{"compound": "Mg5S2Se2Te", "space_group": "R3m, rhombohedral", "method": "PET-OMat-S (machine-learned potential)", "G_VRH [GPa]": 15.58, "Young's modulus (Voigt–Reuss–Hill average) [GPa]": 41.85, "C11 [GPa]": 66.73, "C12 [GPa]": 35.77, "C13 [GPa]": 29.51, "C33 [GPa]": 76.37}
{"compound": "Ba2GaO5V", "space_group": "Ima2, orthorhombic", "method": "PBE+U", "formation enthalpy [eV atom⁻¹]": -2.74}
{"compound": "hafnium germanate (HfGeO4)", "space_group": "P-4m2, tetragonal", "method": "MACE-MPA-0+D3(BJ) (machine-learned potential)", "min. optical phonon freq. at Γ (imag. as negative) [1/cm]": -56.56}
{"compound": "AuNi", "space_group": "P4/mmm, tetragonal", "system": "ferromagnetic (001) planes stacked antiferromagnetically", "method": "PBEsol", "remark": "doubtful: it includes the strain energy of another functional's geometry", "ΔE relative to the ferromagnetic (FM) start [meV per Ni atom]": 0.14}
{"compound": "copper gallium selenide (CuGaSe2)", "space_group": "P4/mmm, tetragonal", "system": "-1.5% uniaxial strain parallel to [001]", "method": "PBEsol", "remark": "doubtful", "mean transverse strain ε_trans [%]": 0.338}
{"compound": "Ge2NiPd", "space_group": "Pmn2_1, orthorhombic", "system": "-1.5% equibiaxial strain in (001)", "method": "LDA", "volume per atom [Å³ per atom]": 14.1}
{"compound": "MoSn3S8", "space_group": "R-3m", "system": "-3.6% biaxial strain in the (11-20) plane", "method": "PBEsol", "remark": "doubtful: differences from other cells or methods may come from unequal k-meshes, smearings or other settings", "net magnetic moment μ [μ_B/atom]": 0.06}
{"compound": "Sr5FeCr4O14", "space_group": "P-3m1", "method": "r2SCAN", "net magnetic moment μ [μ_B/atom]": 0.08}
{"compound": "Ba2FeO6Te", "space_group": "P4/mmm, tetragonal", "system": "ordered P4/mmm structure with 33% unlike-atom pairs", "method": "MACE-MPA-0 (machine-learned potential)", "volume per atom [Å³ per atom]": 14.5}
{"compound": "CoF6Ni2", "space_group": "P4_2/mnm, tetragonal", "method": "PBE+U", "maximum local spin moment [μ_B]": 2.790}
{"compound": "cubic BaNbO3", "method": "LDA", "Voigt-Reuss-Hill Poisson ratio ν_VRH": 0.276, "polycrystalline longitudinal sound velocity [km s⁻¹]": 7.052, "transverse sound velocity vt of the polycrystalline aggregate [km s⁻¹]": 3.921, "Debye temperature ΘD from the average sound velocity [K]": 548.6}
{"compound": "BCl2KO3Zn2", "space_group": "R32, rhombohedral", "system": "-1.6% equibiaxial strain in (0001)", "method": "PET-OMat-S (machine-learned potential)", "strain-induced change in total energy [meV atom⁻¹]": 3.198, "mean biaxial stress (tension positive) [GPa]": -1.505}
{"compound": "Si6Ge3CSn2", "space_group": "Cm", "system": "-1.5% biaxial strain in the (001) plane", "method": "r2SCAN", "a-axis lattice constant [Å]": 16.74, "unit-cell parameter b [Å]": 3.839, "c lattice constant [Å]": 7.891, "D_calc [g/cc]": 4.274, "nearest-neighbor distance averaged over all atoms [Å]": 2.270, "d_min(Ge–first shell) [Å]": 2.052}
{"compound": "Hf2O10Zr3", "space_group": "I4/mmm, tetragonal", "system": "+2% equibiaxial strain in (001)", "method": "PBE", "remark": "doubtful", "strain-induced change in total energy [meV atom⁻¹]": 15.39}
{"compound": "cinnabar-type mercuric telluride", "method": "PBE+D3(BJ)", "remark": "doubtful", "computed energy band gap [eV]": 0.42, "experiment": "HgTe (phase not stated): band gap = 0.0 eV (zero-gap material)"}
{"compound": "CsYCdN2", "space_group": "P-4m2", "method": "PBEsol", "D_calc [g/cc]": 5.042, "nearest-neighbor distance averaged over all atoms [Å]": 2.489, "a-axis lattice constant [Å]": 4.171, "c lattice constant [Å]": 6.858, "⟨dNN⟩ (Cs site, 6-fold coordination) [Å]": 3.282}
{"compound": "BaClGe2Hf", "space_group": "Cc, monoclinic", "system": "+1.2% uniaxial strain parallel to [100]", "method": "r2SCAN", "computed energy band gap [eV]": 0.00}
{"compound": "SiTi", "space_group": "Fm-3m", "system": "-1.5% biaxial strain in the (001) plane", "method": "r2SCAN", "min. optical phonon freq. at Γ (imag. as negative) [1/cm]": 389.9}
{"compound": "FeLi2Te2", "space_group": "P-4m2, tetragonal", "method": "PET-OMat-S (machine-learned potential)", "remark": "not the ground state; without LO-TO splitting", "highest-frequency Γ mode without LO–TO splitting [1/cm]": 340}
{"compound": "AsBrZr", "system": "two-dimensional structure, ε_biax = +2% in plane", "method": "PET-MAD-S 1.6 (machine-learned potential)", "strain-induced change in total energy [meV atom⁻¹]": 6.210, "mean in-plane stress (σxx + σyy)/2 (negative in compression) [N/m]": 1.122}
{"compound": "In8SSeTe6", "space_group": "Cmm2, orthorhombic", "system": "at 1.5 gigapascals", "method": "PBE", "volume per atom [Å³ per atom]": 30.4}
{"compound": "C2CsLuO6", "space_group": "C2/c, monoclinic", "system": "-2% uniaxial strain parallel to [100]", "method": "PET-OMat-S (machine-learned potential)", "volume per atom [Å³ per atom]": 15.7}
{"compound": "pyrite-type PtP2", "space_group": "Pa-3", "system": "+3% biaxial strain in the (001) plane", "method": "PBEsol", "D_calc [g/cc]": 8.805, "nearest-neighbor distance averaged over all atoms [Å]": 2.275, "d_min(P–first shell) [Å]": 2.214, "largest P–ligand distance in the first coordination shell [Å]": 2.448, "out-of-plane strain normal to (001) [%]": -0.993, "experiment": "unstrained PtP2 (Pa-3): density = 9.01 g/cm³ (298 K)"}
{"compound": "Sn2MgO3", "space_group": "P4/nmm", "system": "-0.75% biaxial strain in the (001) plane", "method": "rev-vdW-DF2", "computed energy band gap [eV]": 1.14}